DFT results

Crystal & Space group & Case & Theory & Remark & Result \\
\hline
GaAl$_2$NP$_2$ & I-4m2, #119 & lattice parameters set to InAl$_2$NP$_2$ values & HSE06 & - & theoretical band gap 1.05 eV \\
ordered Hf$_{0.25}$Zr$_{0.25}$Ti$_{0.5}$N & Pmmm, #47 & - & PBEsol & - & volume per atom 10.6 Å3/atom \\
Sb$_2$S$_3$ & - & two-dimensional crystal, lattice parameters set to Sb$_2$Se$_3$ values & r²SCAN & doubtful & directionally averaged hole effective mass (harmonic mean) 0.743 m0 \\
Sr2TiTaO6 & P4/mmm & +1.5% biaxial strain in the (001) plane, other dimensions held & PBEsol & - & average nearest-neighbour interatomic distance 2.142 Å; minimum first-shell distance around O 1.984 Å; maximum first-shell O–neighbour separation r$_{max}$ 2.013 Å \\
xenotime YPO$_4$ & I4$_1$/amd, #141 & under +2.25% shear between [100] and [001] & r²SCAN & - & strain energy E$_s$ 1.457 meV atom⁻¹; stress in shear 1.733 GPa \\
hexagonal Na3Sb & P63/mmc & - & PBE & - & arithmetic mean of the Voigt and Reuss shear moduli 12.10 GPa; Young's modulus E in the Hill approximation 30.12 GPa; elastic stiffness coefficient c$_{11}$ 41.41 GPa; elastic stiffness coefficient c$_{12}$ 14.86 GPa; elastic stiffness coefficient c$_{13}$ 4.52 GPa \\
Mg3ZnO4 & P3m1 & -3% biaxial strain in the (11-20) plane & rigid-ion Morse (force field) & - & volume per atom 11.7 Å3/atom \\
sodium vanadium oxide (Na$_3$VO$_4$) & I-42m, #121 & - & r²SCAN+SOC & - & m$_e$* 2.40 m0 \\
yttrium scandium gallium nitride (YScGaN$_3$) & I4mm, #107 & lattice parameters set to YScInN$_3$ values & MACE-MPA-0 (machine-learned potential) & without LO-TO splitting & highest Γ-point phonon frequency 577 cm^-1 \\
Ca-Au-Ga compound Ca$_6$AuGa & C2/m, #12 & - & PET-OMAD-S (machine-learned potential) & - & arithmetic mean of the Voigt and Reuss shear moduli 12.80 GPa; Young's modulus E in the Hill approximation 32.57 GPa \\
berlinite AlPO$_4$ & P3$_1$21, #152 & under +3.6% shear between [1-100] and [11-20] & optB88-vdW & - & m$_e$* 0.54 m0 \\
MnNi2 & I4/mmm & - & WC & - & D(E) averaged from about 0.2 eV below to about 0.2 eV above E$_F$ 1.111 states/eV per atom; average electron speed at the Fermi level 2.738 10⁵ m/s; electron spin polarization in an energy window around E$_F$ 6.03 %; largest local magnetic moment (spin contribution) 3.164 Bohr magnetons \\